compound  method  remark  result
a-Ga9Se82S9  r2SCAN+rVV10  a learned potential made the glass; this method failed its lab check; its conductivities tend to be low  Allen-Feldman thermal conductivity at 600 K 0.137 W/mK
amorphous La55Si35Ti10 oxide  r2SCAN  a learned potential made the glass  form. energy -3.436 eV per atom
amorphous Hf55Sc45 oxide  r2SCAN+rVV10  a learned potential made the glass; this method failed its lab check; its conductivities tend to be low  Allen–Feldman (AF) thermal conductivity at T = 300 K 0.926 W/mK; thermal diffusivity α at 300 K 0.356 mm²/s
amorphous As31Sb22Ge12Te35  r2SCAN with HSE06's shift  a learned potential made the glass; this method failed a lab check: Tauc gap, between like materials  computed Tauc-plot optical bandgap 0.544 eV